Computed values

| compound | space group | case | functional | result |
|---|---|---|---|---|
| Cs2AgCrTe4 | Fddd | - | r2SCAN+rVV10 | volume 37.4 Å³ per atom |
| Be2SeS | P3m1 | (11-20) surface | DFT (r2SCAN) | surface energy 0.50 J/m² |
| Ag12TcAs3Se16 | Cm | - | r2SCAN+rVV10 | formation energy -0.08 eV per atom |
| Cu3Zr2N2S3 | R3m | element: Cu, temperature: 600, vacancies: 0 | PET-MAD corrected by r2SCAN, by classical dynamics | activation energy of Cu's diffusion in the perfect crystal, in dynamics under a potential corrected by DFT 0.84 eV |
| Mg30SnSe32 | Amm2 | - | r2SCAN+rVV10 | net magnetic moment 0.00 μB per atom |
| Bi2Mg7Be16Te23 | P1 | - | HSEsol | calculated band gap 1.22 eV |
| K3AuO2 | P41212 | - | hybrid DFT (HSE06) | calculated least direct gap 3.54 eV; calculated band gap with spin-orbit coupling 3.45 eV |
| WGe2 | Pnma | dilute P impurity | DFT (r2SCAN) | heat of solution of P -0.42 eV; heat of solution of P at saturation 0.43 eV; change of volume by one atom of P -3.1 Å³; excess of the heat at saturation over that from the element 0.85 eV |
| Zr2Ta3Hg2C4 | P-3m1 | - | DFT (PBEsol) | volume 14.0 Å³ per atom |
| TeS | Cccm | - | r2SCAN+rVV10 | density 5.03 g/cm³; cohesive energy 2.65 eV/atom; states at Fermi level 0.147 per eV per atom |
| Mg8Be8PbSn15P32 | P1 | - | r2SCANh | calculated band gap 1.44 eV |
| BeAl2SnP4 | I-4 | - | r2SCAN+rVV10 | net magnetic moment 0.00 μB per atom |
| K2Y4C6Te5 | P-3m1 | - | r2SCAN+rVV10 | shear modulus 38 GPa; Young's modulus 96 GPa |
| Na2MgSbBr | P-3m1 | - | HSE06 with spin-orbit coupling | excess of the least direct gap over the band gap by HSE06 with spin-orbit coupling 0.00 eV; narrowing of HSE06's band gap by spin-orbit coupling 0.21 eV |
| Ta3SiN | Cmcm | - | DFT (r2SCAN) | shear modulus 132 GPa; Young's modulus 339 GPa |
| CsGd2Ru6Si4As2 | I4/mmm | - | DFT (r2SCAN) | mean surface energy of the equilibrium shape 0.73 J/m²; share of the equilibrium shape on its main form of face 70 %; flatness of the equilibrium shape 5.01; elongation of the equilibrium shape 1; sphericity of the equilibrium shape 0.63; formation energy of a 5 nm particle -0.636 eV per atom |